First-principles data

According to DFT (LDA), Ni₂Sc₂Ge (No. 71) ((010) in-plane biaxial strain of +3%, no out-of-plane cell relaxation) has a DOS near EF (about ±0.2 eV) of 0.714 states/eV per atom, an elastic strain energy of 24.29 meV per atom and a ⟨σ∥⟩ (tension positive) of 8.248 GPa.
At the DFT-PBEsol level, TiNbSi (No. 139) shows a DOS near EF (about ±0.2 eV) of 0.667 states/eV per atom, a Hill-averaged shear modulus GH of 88.70 GPa, a Hill-averaged Young's modulus of 227.8 GPa, an elastic modulus C11 of 244.6 GPa, an elastic modulus C12 of 160.6 GPa and an elastic modulus C13 of 106.3 GPa.
At the DFT-r2SCAN level, CuV₃ (No. 65) (at 5 GPa) shows a DOS near EF (about ±0.2 eV) of 0.853 states/eV per atom and a Fermi velocity averaged over the Fermi surface of 3.510 10⁵ m/s.
At the DFT-r2SCAN level, Al₂FeMn (No. 225) shows a DOS near EF (about ±0.2 eV) of 0.756 states/eV per atom, a Fermi velocity averaged over the Fermi surface of 3.684 10⁵ m/s, a spin polarisation of the electronic states near the Fermi level of -60.12 % and a largest atomic spin magnetic moment of 3.423 μB.